First-principles data

| Formula | System | Theory | Remark | Voronoi atomic spin population ρ [electrons] |
|---|---|---|---|---|
| c-silicon | yttrium at an interstitial site (Yᵢ), charge 0, spin 3/2, about Td symmetry, nucleus: Si with 4 Si at 2.35 to 2.36 Å, 8.07 Å from the atom with the most spin, mean of 24 alike | DD-PBE0 on HSE06 geometries | the ground state is unsure; probably depends on the cell's size | 0.008 |